{"formula": "Ge(100)-(2×1), with one H on each dimer atom", "case": "ordered monolayer of the alkene C13H24 (Ge-H* + R-CH=CH2 → Ge-CH2CH2R*, R = undec-10-enyl), 3.13 molecules per nm², 1 per cell", "xc": "BEEF-vdW on rev-vdW-DF2 geometries", "remark": "not checked against measurements", "ΔE_rxn per molecule (vs uncoated surface + gas, negative if favourable) [eV]": -1.75}
{"formula": "N_O point defect close to the interface of amorphous Al₂O₃ on amorphous InGa₃Zn₂O₈", "case": "6.3 Å into the amorphous InGa3Zn2O8 from interface 1, at a site bonded to 1 Ga + 2 In + 1 Zn, Fermi level at the VBM of amorphous InGa3Zn2O8, against N2 molecules and O2 molecules", "xc": "r2SCAN", "remark": "one site in one model; includes a wider rearrangement of the stack; a lower state of another sort isn't counted; not converged with the cell's size; an unsure charge correction; not checked against measurements", "defect formation energy in charge state +4 [eV]": -1.13}
{"formula": "4H-SiC (P63mc) with Bi on 1.56% of the C sites (7.6×10²⁰ cm⁻³)", "case": "periodic array of neutral dopants, site beside 4 Si (hexagonal), at the undoped r2SCAN lattice, site symmetry 3m, no spin-orbit coupling", "xc": "TASK on r²SCAN geometries", "remark": "the same calculation in HSE06 missed its lab check; another form is close in energy, and other methods may prefer it", "optical effective mass m*_opt from rigidly filling the undoped host's conduction band with as many electrons [mₑ]": 0.407, "unscreened plasmon energy of the undoped host at matched electron density in the rigid-band approximation (RBA) [eV]": 1.60}
{"formula": "m-HfO₂", "case": "Tc at the Hf position, charge +2, spin 1/2, about C1 symmetry, nucleus: Hf with 7 O at 2.02 to 2.27 Å, 3.32 Å from the atom with the most spin", "xc": "r²SCAN on HSE06 geometries", "atomic spin population (Voronoi partitioning) [electrons]": 0.001}